Calculated properties

ordered Hf0.25Zr0.5Ti0.25O2 (I-42m), ε = +1.5% along [110], all other strain components zero; GGA-PBEsol; hole conductivity effective mass (directional harmonic mean) 1.633 m_e; energy difference ΔE with respect to the unstrained lattice 1.842 meV atom⁻¹; σ_uniaxial (tensile > 0) 4.137 GPa
tetragonal PbTiO3; DFT-LDA; hole conductivity effective mass (directional harmonic mean) 0.434 m_e
ordered Hf0.5Zr0.25Ti0.25S2 (P-42m), at 10 GPa; GGA-PBE (remark: doubtful); hole conductivity effective mass (directional harmonic mean) 1.032 m_e
Na5LiS6 (Amm2), +2.4% biaxial strain in the (010) plane, other dimensions held; GGA-PBEsol; hole conductivity effective mass (directional harmonic mean) 0.970 m_e; energy difference ΔE with respect to the unstrained lattice 4.573 meV atom⁻¹; average in-plane normal stress (+ tensile, − compressive) 1.601 GPa